* monoclinic magnesium silver scandium telluride (MgAgScTe3) [#8]: HSE06 density 4.531 g/cm³, mean distance to the nearest neighbour 2.777 Å, lattice constant a 15.10 Å, lattice constant b 4.637 Å, lattice constant c 6.483 Å, β of the conventional cell 115.3 °
* rhombohedral La2PtAl3 intermetallic [#166], at p = 0.5 GPa: HSE06 volume 21.1 Å³/atom